First-principles data

When neutral Li<sub>i</sub> in MgCd<sub>2</sub>Zn<sub>2</sub>O<sub>5</sub> [I-4m2] (supercell size: 50 atoms, reference: pure elements) is calculated with SCAN+rVV10 (remark: doubtful: it includes the strain energy of another functional's geometry), the formation energy is -1.4 eV.
We ran rVV10 on a neutral Se-on-S antisite (site 3 of 3) in Hf5S3Se5Te2 [P3m1] (45-atom cell, from the pure elements) and found that its formation energy is 0.6 eV.
When neutral V<sub>Si</sub> in Ge<sub>5</sub>Si<sub>2</sub>C [Cmm2] (supercell size: 32 atoms, reference: pure elements) is calculated with LDA (remark: doubtful: it includes the strain energy of another functional's geometry), the formation energy is 1.7 eV.
We ran r2SCAN on a neutral Ga interstitial in Cr3GaTiSe8 [R3m] (26-atom cell, from the pure elements) and found that its formation energy is 1.1 eV.